- CdPtSn (#216): r²SCAN theoretical density 10.87 g/cc, average distance from each atom to its closest neighbor 2.765 angstrom, lattice parameter a 6.387 angstrom, average of the 4 shortest interatomic distances from the Cd site 2.765 angstrom
- C12H10S2 (#14): r2SCAN+D3(BJ) cell volume per atom 11.0 Å^3/atom